Calculated properties

We ran LDA on PScY (space group I4/mmm) and found that its cell volume per atom is 19.6 A^3/atom.